Simulation summary

Q: What does HSE06 give for MgTeO₃ [#61]?
A: The computed band gap is 4.97 eV.

Task: estimate the r2SCAN+rVV10 with independent particles and HSE06's gap, at long wavelengths result for CuAlGeSe4 [I-4].
Answer: long-wave birefringence by independent particles 0.057 and long-wave refractive index by independent particles 2.78

Task: estimate the HSE06 result for TaNb₂O₆ [#136].
Answer: formation energy -2.67 eV per atom

Task: estimate the r2SCAN+U result for Na₃Co₂AlO₆ [#164].
Answer: bulk modulus 156 GPa